Simulation summary

Task: estimate the optB88-vdW+U result for LaPt2Si2 [P4/nmm].
Answer: electronic density of states near the Fermi level (within about 0.2 eV) 0.519 states/eV per atom